reaction Ni(iPr-amd)2* → Ni(iPr-amd)* + iPr-amd* on Ni/Si-terminated NiSi(111), iPr-amd: N,N'-diisopropylacetamidinate by RPBE//rev-vdW-DF2 (remark: the surface itself rearranges; no saddle was found on the path) => peak energy of the proposed reaction pathway with respect to the adsorbed reactant 0.70 eV, maximum energy along the proposed reaction path, relative to the gas-phase reactant 0.59 eV
the reaction MoO2I2* → MoOI2* + O* on Mo/Si-terminated tetragonal MoSi2(110) by optB88-vdW//rev-vdW-DF2 (remark: the same calculation in rev-vdW-DF2 missed its lab check; it probably has a faster way to split; no saddle, as the path falls straight to the products) => peak energy of the proposed reaction pathway with respect to the adsorbed reactant 0.13 eV, maximum energy along the proposed reaction path, relative to the gas-phase reactant -4.28 eV
elementary step Al(CH3)2(Cp)* -> Al(CH₃)₂* + (Cp)* on the Al/Ni-terminated NiAl(110) slab by rev-vdW-DF2 (remark: this method missed its lab check; an adsorbate's ring lies on the surface, and has nearly left its metal; no saddle was found on the path) => peak energy of the proposed reaction pathway with respect to the adsorbed reactant 0.05 eV
reaction Ni(Me-amd)2* → Ni(Me-amd)* + Me-amd* on Al-terminated Ni2Al3(10-11), Me-amd: N,N'-dimethylacetamidinate by r2SCAN+rVV10//rev-vdW-DF2 (remark: the same calculation in rev-vdW-DF2 missed its lab check; no saddle, as the path falls straight to the products) => peak energy of the proposed reaction pathway with respect to the adsorbed reactant 0.10 eV, maximum energy along the proposed reaction path, relative to the gas-phase reactant -5.53 eV
the reaction Si3H8* → SiH3SiH2SiH2* + H* on Si-terminated Mo3Si(110) precovered with 5.9 I per nm², 1.35 nm² cell by optB88-vdW//rev-vdW-DF2 (remark: the same calculation in rev-vdW-DF2 missed its lab check on clean surfaces' barriers; it may split as it lands; the barrier may be far too high, as the top wasn't joined to the reactant; getting through the layer probably has a higher barrier; no saddle, as the path falls straight to the products) => peak energy of the proposed reaction pathway with respect to the adsorbed reactant 1.07 eV
the reaction CoH(PF3)4* → Co(PF3)4* + H* on Co/Si-terminated CoSi(100) precovered with 10.2 H per nm², 1.56 nm² cell by r2SCAN+rVV10//rev-vdW-DF2 (remark: the same calculation in rev-vdW-DF2 missed its lab check on clean surfaces' barriers; the barrier may be too high, as the path starts above the reactants' lowest state; no saddle, and the path may rise further; the slab's lower magnetic state isn't used) => peak energy of the proposed reaction pathway with respect to the adsorbed reactant 0.59 eV, maximum energy along the proposed reaction path, relative to the gas-phase reactant -0.07 eV
surface reaction Si₃H₈_ads → SiH₃SiH₂_ads + SiH₃_ads at the Si/Ti-terminated (0001) surface of Ti₅Si₃ by optB88-vdW//rev-vdW-DF2 (remark: the same calculation in rev-vdW-DF2 missed its lab check; the program warned about an electronic state; it probably has a faster way to split; no saddle, as the path falls straight to the products; the top lies below the separated reactants or products) => peak energy of the proposed reaction pathway with respect to the adsorbed reactant -0.02 eV, maximum energy along the proposed reaction path, relative to the gas-phase reactant -2.54 eV
loss of one O atom from adsorbed MoO₂Br to the surface, forming MoOBr* and O*, on Si-terminated Mo₅Si₃(110) by RPBE//rev-vdW-DF2 (remark: the barrier may be far too high, as the top wasn't joined to the reactant; no saddle, as the path falls straight to the products) => peak energy of the proposed reaction pathway with respect to the adsorbed reactant 0.13 eV
reaction AlH3(N(CH3)3)* → AlH3* + N(CH3)3* on Al/Co-terminated CoAl(110) precovered with 6.6 CO per nm², in-plane cell area 0.91 nm² by RPBE//rev-vdW-DF2 (remark: no saddle, and the path may rise further) => peak energy of the proposed reaction pathway with respect to the adsorbed reactant 0.63 eV, maximum energy along the proposed reaction path, relative to the gas-phase reactant -0.78 eV
H abstraction from SiH(CH₃)₃* forming Si(CH₃)₃* and H* on Ru(0001) functionalized with 2.5 acac per nm², 1.59 nm² cell, acac: acetylacetonate by optB88-vdW//rev-vdW-DF2 (remark: the same calculation in rev-vdW-DF2 missed its lab check on clean surfaces' barriers; the barrier may be far too high, as the top wasn't joined to the reactant; no saddle, as the path falls straight to the products) => peak energy of the proposed reaction pathway with respect to the adsorbed reactant 0.30 eV